Simulation summary

reaction Ru(dmbd)(CO)3(g) + 6 HCOOH(g) → Ru(s) + 15 CO(g) + 11 H2(g), dmbd: 2,3-dimethylbutadiene / optB88-vdW//rev-vdW-DF2 (remark: this method missed its lab check, putting depositions too far uphill) / ΔEel for the reaction: 17.17 eV / ΔrG at 200 °C, pi = 1 bar for every gas: 1.70 eV / ΔrG at 300 °C, pi = 1 bar for every gas: -0.90 eV / ΔrG at 400 °C, pi = 1 bar for every gas: -3.52 eV
the reaction Mo(N(CH3)2)4(g) + 4 CH3OH(g) → Mo(s) + 4 HCN(g) + 4 CO(g) + 12 H2(g) + 4 CH3(g) / rev-vdW-DF2 (remark: this method missed its lab check, putting depositions too far uphill) / ΔEel for the reaction: 19.79 eV / ΔrG at 200 °C, pi = 1 bar for every gas: 3.84 eV / ΔrG at 300 °C, pi = 1 bar for every gas: 1.23 eV / ΔrG at 400 °C, pi = 1 bar for every gas: -1.40 eV